First-principles data

r2SCAN meta-GGA run on half-Heusler SnPdTi (F-43m) finished: enthalpy of formation = -0.63 eV/atom
r²SCAN+rVV10 run on In2AgAsSe2 (I-4m2) finished: enthalpy of formation = -0.44 eV/atom
r2SCAN meta-GGA run on Rh3ScSb (I4mm) finished: enthalpy of formation = -0.52 eV/atom
r2SCAN meta-GGA run on Al2Ag4Y (I4/mmm) finished: enthalpy of formation = -0.25 eV/atom
r2SCAN meta-GGA run on Sc3As2S (P-3m1) finished: enthalpy of formation = -1.78 eV/atom
r2SCAN meta-GGA run on Rh3Al5 (Cmmm) finished: enthalpy of formation = -0.84 eV/atom
HSE06 hybrid DFT run on La8ZrTi7Sb8O48 (P312) finished: enthalpy of formation = -2.71 eV/atom
r2SCAN meta-GGA run on Ni4ScP2 (P42/mnm) finished: enthalpy of formation = -0.86 eV/atom